First-principles data

Q: What does r2SCAN+rVV10 give for a Si atom (bonded to 2 H, and to N of the surface) of intact adsorbed SiH2 on β-Si3N4(0001) surface with 6.0 NH2 and 6.0 NH groups per nm² (adsorbate coverage of 0.67 per nm²)?
A: The length of the shortest silicon–hydrogen bond is 1.52 Å, the largest bond length d(Si–H) is 1.53 Å, the Si–N(surf) bond length is 1.97 Å and the height along the surface normal, measured from the adsorbate-free slab's topmost heavy atom is 1.7 Å.

Task: estimate the r2SCAN+rVV10 result for a Si atom (in SiH3; bonded to 3 H, and to Si of the surface) of reacted Si2H6 (split into SiH3 (on Si) and H4OSi (with OH from the slab, with no bond to the surface)) on Si(100)(2×1) with 0.5 ML OH and 0.5 ML H paired on each dimer, with OH confined to one side of the row (adsorbate coverage of 0.85 per nm²) (remark: other products may be lower).
Answer: length of the shortest silicon–hydrogen bond 1.48 Å, largest bond length d(Si–H) 1.50 Å, silicon–silicon bond length to the surface 2.34 Å and height along the surface normal, measured from the adsorbate-free slab's topmost heavy atom 0.7 Å

Q: What does r2SCAN+rVV10 give for a Si atom (bonded to 2 H and N, and to 2 Mo of the surface; one of 2 alike) of intact adsorbed trisilylamine on pristine Mo(110) (adsorbate coverage of 0.89 per nm²) (remark: partly dissociated, with a bond stretched by over 18%; at best metastable, as a reacted form is lower)?
A: The length of the shortest silicon–hydrogen bond is 1.49 Å, the largest bond length d(Si–H) is 1.67 Å, the Si–N bond length is 1.82 Å, the d_min(Si_ads–Mo_surf) is 2.52 Å, the longest adsorbate–surface Si–Mo bond is 2.66 Å and the height along the surface normal, measured from the adsorbate-free slab's topmost heavy atom is 2.1 Å.